Computed values

rock-salt-structured MgO with Mg-site Be substitution (4 in 16 f.u.) (one quasi-random cell, (111) film at -2% biaxial strain, space group P1, pseudocubic axes a ≤ b ≤ c, single domain at 0 K and fixed strain) was studied in PBEsol (remark: the same calculation in r2SCAN+rVV10 missed its lab check; for one orientation of the dopants; r2SCAN+rVV10 misses the rise in permittivity seen in real (Be,Mg)O films), where its smallest principal component of the static permittivity tensor equals 8.90, its intermediate principal value of the static permittivity tensor equals 10.6 and its highest principal value of the static permittivity tensor equals 11.0.
the (20-23)[1-210] symmetric tilt grain boundary in hcp Ru was studied in r²SCAN + Landauer transport (remark: this method missed its lab check; may not be converged), where its Sharvin-corrected specific resistance equals 0.494 fΩ m², its electron reflection coefficient R (mean) equals 45.7 % and its G/A (Landauer) equals 0.9260 ×10¹⁵ S/m².